Calculated properties

| Crystal | Space group | Case | Functional | V/N [Å³ per atom] |
|---|---|---|---|---|
| CaMgMn₂Bi₄ | Pmm2, orthorhombic | at 4 gigapascals | PBEsol | 23.0 |